DFT results

## TaNb2Au6 (R-3m)
LDA (VWN) results
density of states N(E) averaged over approximately E_F ± 0.2 eV: 0.300 states/eV per atom

## HfNi2Si2 (I4/mmm)
r2SCAN+rVV10 results
V/N: 13.2 Å^3/atom

## VWRhPd (Pmmm)
HSE12 results
wavenumber of the lowest-lying optical phonon at the Brillouin zone centre (negative if imaginary): 128.5 cm⁻¹

## RuCuAl6 (Fm-3m)
DFT (LDA) results
K_0: 135 GPa